Simulation summary

At the r2SCAN+rVV10 level, Ni5SiS2 [I4/mmm, #139] shows a Ni 3d orbital occupancy per atom of 8.8, an occupied Ni 3d band centre relative to E_F of -2.52 eV, a Si 3p orbital occupancy per atom of 3.1, an occupied Si 3p band centre relative to E_F of -5.36 eV, a S 3p orbital occupancy per atom of 4.5 and an occupied S 3p band centre relative to E_F of -4.54 eV. According to r2SCAN+rVV10, KCdI2Br [P21/m, #11] has an EFG V_zz (Br) of 22.0 ×10²¹ V/m², a bromine electric field gradient (EFG) asymmetry parameter of 0.14, a magnitude of the Br quadrupole coupling constant of 164 MHz and a highest NQR transition frequency for Br of 82.2 MHz. At the r2SCAN with spin–orbit coupling level, Pt2As2O7 [Fd-3m, #227] shows a SOC-induced split-off energy of the valence band of 0.35 eV, a valence-band spin splitting Δ_v of 0.00 meV, a coefficient α of the SOC-induced valence-band spin splitting of 0.00 eV Å, a spin-orbit-induced spin splitting in the conduction band of 0.00 meV and a CB spin-splitting coefficient α of 0.00 eV Å. At the r²SCAN level, LaAu4As [F-43m] shows a mean Bader atomic volume of lanthanum of 20.4 Å³, a mean Bader atomic volume of gold of 20.1 Å³ and a mean Bader atomic volume of arsenic of 24.3 Å³. According to r²SCAN, MgTi2 [I4/mmm, #139] has a magnitude of the Ti quadrupole coupling constant of 5.94 MHz and a highest NQR transition frequency for Ti of 1.27 MHz. At the r²SCAN level, ScHfC [Pmmn, #59] shows a stiffness matrix element C11 of 259 GPa, a stiffness matrix element C12 of 61.3 GPa, a stiffness matrix element C13 of 49.6 GPa, a stiffness matrix element C22 of 324 GPa, a stiffness matrix element C23 of 56.5 GPa and a stiffness matrix element C33 of 174 GPa. According to r²SCAN, HfTi2Rh3 [P4/mmm, #123] (remark: metallic, and in good metals electrons carry most of the heat) has a carrier thermal conductivity LσT at room temperature calculated with PBEsol of 15 W m⁻¹ K⁻¹, a K/G of 3.75, a longitudinal sound velocity v_L of 5.09 km s⁻¹, a transverse acoustic velocity of 2.26 km s⁻¹, a mean sound velocity v_m of 2.55 km s⁻¹, a θ_D of 304 K and a minimum lattice thermal conductivity κ_min of 0.86 W m⁻¹ K⁻¹. According to r2SCAN+rVV10, C23H32N4 [P1, #1] has a stiffness matrix element C45 of 1.4 GPa, a stiffness matrix element C46 of -3.2 GPa and a stiffness matrix element C56 of 1.1 GPa.